According to r2SCAN, Br₁₇Li₁₀Sc₃Te in P2/m, no. 10 has a total (electronic + ionic) dielectric constant of 16.4.
At the r2SCAN level, C₂Na₂O₆Sr in P1, no. 1 (remark: without LO-TO splitting) shows a highest phonon wavenumber at q = 0 (without LO–TO splitting) of 1480 cm^-1.
According to r2SCAN+rVV10, I₂Pt in C2/m, no. 12 has a net spin moment of 0.00 μB per atom.
According to r2SCAN, Cd₂Pd₂Sr in I4/mmm, no. 139 has a ρ of 7.44 g/cm^3, an E_coh of 2.87 eV/atom and a density of states at the Fermi energy of 0.341 per eV per atom.